We ran DFT (r2SCAN) on the (110) surface of CaMgLaAg (P4mm) (10.6 Å film) and found that its electron work function is 3.02 eV.